W3V2N5 in #187 / DFT (r2SCAN) / room-temperature resistivity 24 μΩ-cm
LuNi4Al in F-43m / DFT (r2SCAN) / room-temperature resistivity 27 μΩ-cm
TiZrSi in #139 / DFT (r2SCAN) / room-temperature resistivity 39 μΩ-cm
Al3NiCoRu in #99, (001) in-plane biaxial strain of -2% / DFT (PBEsol) / room-temperature resistivity 9 μΩ-cm
AuLaSi in #47 / DFT (PBEsol) / room-temperature resistivity 42 μΩ-cm
Ru3TaB in #221 / DFT (r2SCAN) / room-temperature resistivity 17 μΩ-cm
ZrCuGeSi in P4/nmm / DFT (r2SCAN) / room-temperature resistivity 22 μΩ-cm
AlCuRhTi in #216 / DFT (r2SCAN) / room-temperature resistivity 47 μΩ-cm